Simulation summary

Formula  Space group  System  Functional  Remark  Result
gaseous WFCl3  -  name: trichlorofluorotungsten  binary-encounter-Bethe (BEB) theory on G0W0 levels//ωB97X-D3(BJ)  not checked against measurements  total electron-impact ionization cross section at 70 eV 16.0 Å²; total electron-impact ionization cross section at 100 eV 15.6 Å²; total electron-impact ionization cross section at 200 eV 12.4 Å²; total electron-impact ionization cross section at 500 eV 7.31 Å²; total electron-impact ionization cross section at 1000 eV 4.44 Å²
CoSi  P213  Cl at a vacancy trap on the Si sublattice, Cl with 7 Co and 3 Si neighbors  PBEsol on rescaled r²SCAN geometries  not checked against measurements; the small cell strains the interstitial, raising its energy  interstitial Cl–vacancy binding energy without zero-point correction (positive = attractive) 7.04 eV; trapping energy of interstitial chlorine at the vacancy (positive if trapping is favourable, including r2SCAN zero-point energy) 7.07 eV
BH2 coadsorbed with acac on Ru(10-15) (acac preadsorbed at 1.8 nm⁻²)  -  1.69 nm² cell, acac: acetylacetonate  optB88-vdW//rev-vdW-DF2  the same calculation in rev-vdW-DF2 missed its lab check on clean surfaces; the clean surface's cell may differ in width  weakening of adsorption relative to the clean surface (positive if weaker) -0.23 eV
SiH3SiHSiH3 adsorbed on Ru/Si-terminated CsCl-type RuSi(110) precovered with 6.2 CO per nm²  -  surface cell area 0.97 nm²  optB88-vdW//rev-vdW-DF2  the same calculation in rev-vdW-DF2 missed its lab check on clean surfaces; an adsorbed state may be short-lived  formation energy w.r.t. SiH4(g) + H2(g) -0.87 eV
parallel bilayer of GeI2 midway between AbC AbC and AbC BcA stacking  -  stacking sequence read from the bottom up, capital letters denote anions  rev-vdW-DF2 in Quantum ESPRESSO on VASP's geometries  not checked against measurements; sensitive to the choice of valence shells  E − E(AbC AbC) 18.60 meV per unit cell
F⁻-mediated splitting of Si(OH)F2-GeH3 (SiGe model cluster) at its Si–Ge bond under aqueous conditions  -  3 added explicit waters, c(etchant) = 1 mol/L, associative path instead of the lowest path located  DLPNO-CCSD(T)/CBS//B3LYP-D4 plus ωB97M-V/SMD solvation  this method missed its lab check; ωB97M-V's barriers for Ge and SiGe are far above those from measured etch rates  overall free-energy barrier ΔG‡ (25 °C, largest climb from the reactants or any earlier minimum) 47.9 kJ mol⁻¹
Ge(001)-(2×1) with all other surface sites capped by H  -  reaction Cl* + H* → HCl(g) (recombinative desorption) at neighbouring atoms of two dimers in one row (Ge-Cl and Si-H), 2.56 nm² surface cell  rev-vdW-DF2//r²SCAN+rVV10  r2SCAN+rVV10 missed its lab check on barriers; no saddle was found  activation barrier 2.29 eV
10-cation-layer rutile (P42/mnm) GeO2(001) slab in vacuum  -  cell: 2×2, cell area: 78 Å², H2O uptake: 8 per face per cell  r²SCAN+rVV10  not checked against measurements; sensitive to the arrangement of H; the k-mesh can miss a band edge  ionization energy averaged over both surfaces 6.38 eV; E_vac − E_CBM averaged over both faces 3.50 eV; calculated band gap E_g (counting any surface states) 2.9 eV
amorphous In-Ga oxide (In:Ga = 2:1)  -  O atom (bonded to 2 In and 1 Ga at 1.92 to 2.13 Å) (the higher in coupling of 2 such), defect-free, quenched sample 3  LAK on r²SCAN geometries  such values missed their lab check; a learned potential made the glass  C_Q(¹⁷O) 4.35 MHz
alpha-Al2O3  -  Ge–N complex (Ge(Al)–N(O)), charge +1, spin 1/2, about C1 symmetry, nucleus: O with 4 Al at 1.85 to 1.99 Å, 2.73 Å from the atom with the most spin  PBEsol on HSE06 geometries  -  ¹⁷O A_iso -0.82 MHz; anisotropic part b of the ¹⁷O hyperfine interaction (A∥ = a_iso + 2b) -3.35 MHz; oxygen-17 quadrupole coupling constant (QCC) 2.18 MHz; local spin population from Voronoi analysis 0.018 electrons
gaseous LaCl2(SH)  -  name: dichloro(sulfanyl)lanthanum  binary-encounter-Bethe (BEB) theory on G0W0 levels//ωB97X-D3(BJ)  not checked against measurements  total electron-impact ionization cross section at 10 eV 0.0237 Å²; total electron-impact ionization cross section at 12 eV 0.920 Å²; total electron-impact ionization cross section at 15 eV 3.92 Å²; total electron-impact ionization cross section at 20 eV 8.10 Å²; total electron-impact ionization cross section at 30 eV 13.1 Å²; total electron-impact ionization cross section at 50 eV 16.7 Å²
AlP (F-43m) with a substitutional zinc concentration of 1.5×10²¹ cm⁻³ (6.25% of the aluminum sublattice)  -  neutral dopants in a periodic supercell, undoped r2SCAN lattice parameters, without SOC  LAK on r²SCAN geometries  not checked against measurements  depth of the Fermi level below the VBM 0.170 eV; depth of the Fermi level below the CBM 2.494 eV